DFT results

According to ωB97M-V/SMD//B3LYP-D4 with no outer waters, the aqueous conversion of [Cd(C2H3O2)2(H2O)3] (distorted octahedral, singlet, ligand bound by 3 carboxyl O) to [Cd(C2H3O2)2(H2O)4] (octahedral, singlet, ligand bound by 2 carboxyl O) (balanced by liquid water; ligand, in any protonation state: acetate) (remark: not checked against measurements) has a standard-state Gibbs free energy change (25 °C) of 9.0 kJ/mol.